Simulation summary

1. LaAu (210) (#62): r2SCAN surface energy σ 0.82 J/m2
2. orthorhombic BaCl₂ (#62): r2SCAN compression modulus 33 GPa [lab value: bulk modulus 47.2 GPa]
3. Ba₃Bi₂O₈ (#166): r2SCAN+rVV10 net magnetization 0.00 μB per atom
4. CdMnTe2 (R3m), (11-20) surface: r2SCAN+rVV10 surface energy σ 0.44 J/m2